| compound | symmetry | method | result |
|---|---|---|---|
| KTlGa2S4 | C2/c | r2SCAN+rVV10 | shear modulus μ 15 GPa; elastic modulus 39 GPa |
| orthorhombic PtSbAs | #29 | r2SCAN+rVV10 | incompressibility 138 GPa |